The etch step (*O)2(*S)SiF + HF(g) + H2O(g) → (*O)2SiF2 + *SH + H2O(g) (HF breaking the Si-S back bond, with H2O as the proton's relay; S in place of one of the site's O neighbours) on hydroxylated α-cristobalite SiO2(101) (4.9 OH/nm², single silanols) (periodic slab with a lateral area of 1.63 nm²) was studied in r2SCAN+rVV10 (remark: not checked against measurements), where its coadsorption energy E_coads of both reactant molecules (negative = bound) equals -1.36 eV, its reaction energy from separated reactants to separated products equals -0.14 eV, its overall reaction energy at the best site identified (reactants and products both separated) equals -0.22 eV, its energy change on forming the adsorbed products from the separated reactants equals -0.63 eV and its desorption energy of the gas-phase product equals 0.49 eV.